Ag impurity at the Σ5 (210)[001] symmetric tilt grain boundary in face-centered cubic Cu, most stable site, solute coverage of 1 atom per 0.86 nm²
functional: DFT (r2SCAN)
shortest Ag-Cu distance from the solute: 2.67 Å
QTAIM charge of the Ag solute: -0.11 e
atomic volume of the Ag solute (Voronoi): 14.2 Å³